{"formula": "hexagonal AuGeLa", "sg": "P6̄m2", "case": "indium substituting for germanium, 1 in 12", "xc": "r2SCAN+SOC", "average DOS within approximately ±0.4 eV of the Fermi level [states/eV per atom]": 0.558}
{"formula": "tetragonal Co₂FeNi₂Pt₃", "sg": "P4mm", "xc": "SOGGA", "average DOS within approximately ±0.2 eV of the Fermi level [states/eV per atom]": 1.248, "near-E_F spin polarization [%]": -59.45, "highest spin moment of any atom [Bohr magnetons]": 2.761}
{"formula": "rhombohedral Ge₃Si₄", "sg": "R3̄m", "xc": "r²SCAN", "cell length a [Å]": 3.914, "lattice parameter c [Å]": 67.05}
{"formula": "rhombohedral BaPt₃", "sg": "R3̄m", "case": "(112̄0) face, 4.5 Å film", "xc": "r2SCAN+SOC", "ionisation energy [eV]": 4.52}
{"formula": "orthorhombic AuBaLuTe₃", "sg": "Cmcm", "xc": "GGA-PBEsol", "formation enthalpy [eV/atom]": -1.18}
{"formula": "Ga4PAs2Sb", "sg": "P-4m2", "case": "N substituting for As, 1 in 8", "xc": "r²SCAN", "substitution energy E_sub [eV]": 1.38}
{"formula": "tetragonal C₄CoCsO₄", "sg": "I4̄", "case": "neutral vacancy on the cobalt sublattice, 40-atom cell", "xc": "r2SCAN+rVV10", "remark": "doubtful: the cell isn't fully relaxed", "net magnetic moment of the simulation cell (spin only) [Bohr magnetons]": 1, "highest spin moment of any atom [Bohr magnetons]": 0.040}
{"formula": "rhombohedral Cr₃Cu₂S₈Sb", "sg": "R3̄m", "case": "neutral interstitial sulfur, 28-atom cell", "xc": "r²SCAN", "greatest distance moved by any host atom [Å]": 1.129}
{"formula": "CaPt3PdB", "sg": "P6/mmm", "case": "Au substituting for Pd, 1 in 6", "xc": "PET-OMAD-S (machine-learned potential)", "substitution energy E_sub [eV]": -0.15}
{"formula": "UCu2P2", "sg": "P-3m1", "case": "(11-20) surface, 7.7 Å film", "xc": "GGA-PBEsol", "WF [eV]": 3.80}
{"formula": "trigonal Mo₄Ta₂W₃", "sg": "P3̄m1", "case": "hafnium substituting for molybdenum (next to 1 Mo, 3 Ta and 4 W), 1 in 16", "xc": "GGA-PBEsol", "cell length a [Å]": 4.479, "lattice parameter c [Å]": 8.279, "average distance from the impurity site to the 8 nearest atoms [Å]": 2.788, "relative change in mean atomic volume [%]": 0.758}
{"formula": "orthorhombic SnTi₅", "sg": "Cmmm", "case": "(100) face, 6.0 Å film", "xc": "r²SCAN", "average distance from each atom to its closest neighbor [Å]": 2.769, "film thickness t from the outermost nuclear positions [Å]": 4.284, "shortest interatomic distance [Å]": 2.735}
{"formula": "monoclinic ordered K₁.₅Na₀.₅AuBi", "sg": "Pm", "case": "silver substituting for gold, 12.5% Ag", "xc": "HSE", "theoretical largest E_g near the Fermi energy [eV]": 1.081, "theoretical highest occupied to lowest unoccupied eigenvalue gap [eV]": 1.081}
{"formula": "monoclinic lead zirconate", "sg": "P2₁/c", "case": "phosphorus substituting for oxygen (next to 3 Zr), 1 in 24", "xc": "r²SCAN", "cell length a [Å]": 6.961, "lattice parameter b [Å]": 5.654, "lattice parameter c [Å]": 7.907, "average distance from the impurity site to the 3 nearest atoms [Å]": 2.658, "relative change in mean atomic volume [%]": 2.771}
{"formula": "hexagonal C₂InNb₄P", "sg": "P6̄m2", "case": "(112̄0) face, 8.0 Å film", "xc": "HSEsol", "theoretical E_g [eV]": 0.00}
{"formula": "orthorhombic Al₃IrPt₂", "sg": "Fmmm", "case": "germanium substituting for aluminum (next to 4 Al, 2 Ir and 6 Pt), 1 in 12", "xc": "HSE", "average DOS within approximately ±0.4 eV of the Fermi level [states/eV per atom]": 0.179}